{"compound": "Ir2Te", "space_group": "P63/mmc", "method": "SevenNet-l3i5 (machine-learned potential)", "elastic constant C44 [GPa]": 48.35, "Poisson's ratio (Hill average)": 0.409, "longitudinal speed of sound in a polycrystal [km/s]": 4.202, "transverse speed of sound in a polycrystal [km/s]": 1.649, "elastic Debye temperature [K]": 208.3}
{"compound": "LaGeBi2", "space_group": "No. 123", "method": "GGA-PBEsol", "elastic constant C44 [GPa]": 34.71, "Poisson's ratio (Hill average)": 0.310, "longitudinal speed of sound in a polycrystal [km/s]": 3.207, "transverse speed of sound in a polycrystal [km/s]": 1.683, "elastic Debye temperature [K]": 186.4}